crystal & symmetry & case & method & cell parameter a [Å] & lattice constant b [Å] & c-axis lattice parameter [Å] & ⟨d$_{NN}$⟩ (dopant site, 4-fold coordination) [Å] & relative change in mean atomic volume [%] \\
\hline
Ga$_2$Al$_3$Sb$_5$ (gallium aluminum antimonide) & Cm & Ge at the Ga position (site 1 of 2), 1 in 6 & DFT-r2SCAN & 7.586 & 4.378 & 17.96 & 2.729 & 0.860 \\